Calculated properties

- amorphous MoO3 with 4.1 OH per nm² (a model of molybdenum's native oxide), reaction O-H* + Ru(PhEt)(Et-chd) → O-Ru(PhEt)(Et-chd·H)* (Ru(PhEt)(Et-chd) = (1-ethyl-1,4-cyclohexadiene)(ethylbenzene)ruthenium), 1.46 nm² cell, gas at 10 Pa: transition-state theory on rev-vdW-DF2//r²SCAN+rVV10 (remark: this method missed its lab check on sticking probabilities; a lower path may exist; an upper limit; from a constrained structure, not a true saddle; one patch of a glass that a learned potential made; the product can fall back, so it assumes a further step that takes 1 s; with estimated vibrations) log10 of the net rate per site in s⁻¹, ignoring competing reactions (150 °C) -8.0, log10 of the net rate per site in s⁻¹, ignoring competing reactions (250 °C) -4.3, log10 of the net rate per site in s⁻¹, ignoring competing reactions (350 °C) -4.8, log10 of the net rate per site in s⁻¹, ignoring competing reactions (450 °C) -6.2
- bare cobalt(0001), reaction [C4H7O]* + Ru(tmm)(CO)3 → [C4H7O]Ru(tmm)(CO)2* + CO (Ru(tmm)(CO)3 = tricarbonyl(trimethylenemethane)ruthenium) at a full inhibitor layer of butanal (bound by butanal → C4H7O* + ½ H2; 6.1 per nm²), 1.47 nm² surface unit cell, gas-phase pressure of 10 Pa: transition-state theory on optB88-vdW//r²SCAN+rVV10 (remark: not checked against measurements; from a constrained structure, not a true saddle; the final products' energy is unknown; with estimated vibrations) log10 of the net rate per site in s⁻¹, ignoring competing reactions (150 °C) -69.4, log10 of the net rate per site in s⁻¹, ignoring competing reactions (250 °C) -56.4, log10 of the net rate per site in s⁻¹, ignoring competing reactions (350 °C) -47.5
- bare tungsten(110), reaction Hf(NMe2)4 → Hf(NMe2)3* + NMe2* (Hf(NMe2)4 = tetrakis(dimethylamido)hafnium) at a full inhibitor layer of acetone (bound by acetone → C3H5O* + ½ H2; 4.7 per nm²), less one molecule per cell,, 1.48 nm² surface unit cell, gas-phase pressure of 10 Pa: transition-state theory on r²SCAN+rVV10 (remark: not checked against measurements; from a constrained structure, not a true saddle; with estimated vibrations) log10 of the prefactor of the reaction from the adsorbed state in s⁻¹ (250 °C) 8.2, log10 of the rate constant of the reaction from the adsorbed state in s⁻¹ (250 °C) -0.6
- amorphous WO3 with 4.1 OH per nm² (a model of tungsten's native oxide), carrying the product of O-H* + Ru(dmpd)2 → O-Ru(dmpd)* + Hdmpd, reaction Ru(dmpd)* + H2 → RuH* + Hdmpd, surface cell area 1.46 nm²: optB88-vdW//r²SCAN+rVV10 (remark: not checked against measurements; one patch of a glass that a learned potential made; the precursor's own reaction is doubtful) activation barrier (from the adsorbed state) 0.36 eV, transition-state energy (relative to the separated reactants) -0.06 eV, reaction energy (from the separated reactants to the adsorbed products) -0.24 eV
- a-SiO₂ with an OH site density of 4.1 sites/nm², reaction O-[C10H23Si]* + MoCl5 → O-MoCl4* + [C10H23Si]Cl at a full inhibitor layer of (dimethylamino)dimethyl(octyl)silane (bound by SiMe2(nOct)(NMe2) + H* → SiC10H23* + C2H7N; 2.8 per nm²), 1.45 nm² surface unit cell, gas-phase pressure of 10 Pa: transition-state theory on r²SCAN+rVV10 (remark: not checked against measurements; one patch of a glass that a learned potential made; the slab has a lower form; with estimated vibrations) Arrhenius activation energy of the reaction from the adsorbed state (400 °C) 2.39 eV, log10 of the prefactor of the reaction from the adsorbed state in s⁻¹ (400 °C) 12.2, log10 of the rate constant of the reaction from the adsorbed state in s⁻¹ (400 °C) -5.7, log10 of the reverse rate constant in s⁻¹ (400 °C) 5.5, log10 of the reaction probability per collision (400 °C) -17.1
- bare TiN(100), reaction AlH3(NMe3) → AlH3* + NMe3* (AlH3(NMe3) = trihydrido(trimethylamine)aluminium), 1.16 nm² cell: rev-vdW-DF2//r²SCAN+rVV10 (remark: not checked against measurements) reaction energy (from the separated reactants to the adsorbed products) -2.05 eV
- bare molybdenum(110), reaction HfCp2Me2 → Hf(C5H5)2Me* + Me* (HfCp2Me2 = bis(cyclopentadienyl)dimethylhafnium), surface cell area 1.12 nm²: optB88-vdW//r²SCAN+rVV10 (remark: r2SCAN+rVV10 missed its lab check on barriers; a higher saddle may lie on the way; a lower path may exist; other bonds change too) transition-state energy (relative to the separated reactants) -1.63 eV, largest barrier from a minimum on the path itself 0.14 eV
- bare amorphous HfO2, bis(ethylbenzene)molybdenum adsorbed, 1.19 nm² cell: rev-vdW-DF2//r²SCAN+rVV10 (remark: this method missed its lab check on desorption; crowded by its periodic images; one patch of a glass that a learned potential made) molecular adsorption energy (negative if bound) -1.29 eV
- bare Cu(111), dicarbonyl(cyclopentadienyl)cobalt adsorbed on a full inhibitor layer of butanethiol (bound by BuSH → C4H9S* + ½ H2; 6.1 per nm²), less one molecule per cell,, 1.48 nm² cell: optB88-vdW//r²SCAN+rVV10 (remark: not checked against measurements) molecular adsorption energy (negative if bound) -0.65 eV
- amorphous Si₂N₂O (1.7 NH₂/nm², 3.4 OH/nm², 3.4 NH/nm²), reaction N-H* + Hf(NMe2)4 → N-Hf(NMe2)3* + HNMe2 (Hf(NMe2)4 = tetrakis(dimethylamido)hafnium) at a full inhibitor layer of (dimethylamino)trimethylsilane (bound by SiMe3(NMe2) + H* → SiC3H9* + C2H7N; 2.5 per nm²), 1.18 nm² surface unit cell, gas-phase pressure of 10 Pa: transition-state theory on ωB97M-V//r²SCAN+rVV10 (remark: not checked against measurements; its edge-sharing tetrahedra may be unusually reactive; one patch of a glass that a learned potential made; the slab has a lower form; with estimated vibrations) log10 of the net rate per site in s⁻¹, ignoring competing reactions (150 °C) -25.4, log10 of the net rate per site in s⁻¹, ignoring competing reactions (250 °C) -22.3, log10 of the net rate per site in s⁻¹, ignoring competing reactions (350 °C) -20.2
- non-crystalline Al₂O₃ with an areal fluorine density of 7.2 atoms nm⁻², MoCl5 adsorbed, surface cell area 1.11 nm²: optB88-vdW//r²SCAN+rVV10 (remark: not checked against measurements; includes a rearrangement of the surface; one patch of a glass that a learned potential made; the adsorbed molecule has a nearly broken bond; the slab has a lower form) molecular adsorption energy (negative if bound) -1.62 eV
- bare ruthenium(0001), reaction NiCp2 → C10H9Ni* + H* (by C-H scission; NiCp2 = bis(cyclopentadienyl)nickel) at a full inhibitor layer of (dimethylamino)trimethylsilane (bound by SiMe3(NMe2) → SiC5H14N* + ½ H2; 1.9 per nm²), less one molecule per cell,, surface cell area 1.57 nm²: r²SCAN+rVV10 (remark: not checked against measurements) reaction energy (from the separated reactants to the adsorbed products) -3.95 eV
- H-passivated Ge(100)-2×1 with each dimer atom bonded to one H, reaction Ge-H* + RuO4 → Ge-(RuO4·H)*, 1.28 nm² surface unit cell, gas-phase pressure of 10 Pa: transition-state theory on HSE06-D3(BJ)//r²SCAN+rVV10 (remark: r2SCAN+rVV10 missed its lab check on sticking probabilities; a lower path may exist; an electron probably moves on adsorption; its electronic state is in doubt; the path was followed in a higher electronic state) log10 of the net rate per site in s⁻¹, ignoring competing reactions (150 °C) 4.3, log10 of the net rate per site in s⁻¹, ignoring competing reactions (250 °C) 4.2, log10 of the net rate per site in s⁻¹, ignoring competing reactions (350 °C) 4.1, log10 of the net rate per site in s⁻¹, ignoring competing reactions (450 °C) 3.9
- Cu2O(100) with 5.6 bridging OH per nm² (a model of copper's native oxide), carrying the product of CoCp(CO)2 → C7H4CoO2* + H* (by C-H scission), reaction Co(CO)2(C5H4)* + H2 → Co(CO)(C5H4)(H2)* + CO (with the co-reactant's H-H bond parted), 1.43 nm² surface unit cell, gas-phase pressure of 10 Pa: transition-state theory on HSE06-D3(BJ)//r²SCAN+rVV10 (remark: not checked against measurements; a higher saddle may lie on the way; a spin crossing wasn't calculated; an approximate top, which may be no true saddle; its electronic state is in doubt; the precursor's own reaction is doubtful; with estimated vibrations) log10 of the net rate per site in s⁻¹, ignoring competing reactions (150 °C) -14.9, log10 of the net rate per site in s⁻¹, ignoring competing reactions (250 °C) -11.3, log10 of the net rate per site in s⁻¹, ignoring competing reactions (350 °C) -8.9, log10 of the net rate per site in s⁻¹, ignoring competing reactions (450 °C) -7.1
- pristine cubic TaN(100), distorted, MoCl5 adsorbed on a full inhibitor layer of butylphosphonic acid (bound by BuPO3H2 → PC4H10O3* + ½ H2; 5.2 per nm²), less one molecule per cell,, 1.54 nm² surface unit cell, gas-phase pressure of 10 Pa: transition-state theory on optB88-vdW//r²SCAN+rVV10 (remark: not checked against measurements; each molecule is taken to wait as the bound ion; its electronic state is in doubt; the adsorbed precursor is ionized, so this holds only at about one per cell; the ideal slab's distortion is peculiar to this cell; the reference layer relaxed to a lower form; with estimated vibrations) log10 of the equilibrium fractional coverage by the intact molecule, ignoring reactions (400 °C) 0.0
- hydroxylated hexagonal La2O3(0001), with 10.0 OH per nm², bis(ethylcyclopentadienyl)ruthenium adsorbed on a full inhibitor layer of aniline (bound by aniline + OH* → C6H6N* + H2O; 3.3 per nm²), less one molecule per cell,, 1.20 nm² cell, gas at 10 Pa: transition-state theory on HSE06-D3(BJ)//r²SCAN+rVV10 (remark: not checked against measurements; the slab has a lower form; the surface has many forms, and lower ones may exist; with estimated vibrations) log10 of the equilibrium fractional coverage by the intact molecule, ignoring reactions (250 °C) -5.0